DFT results

CHf4N3 (Pm-3m), spin-orbit: if heavy
functional: the bands' velocities (r²SCAN, with PBEsol's spin-orbit correction)
ω_p (r2SCAN + SOC correction, if any): 7.48 eV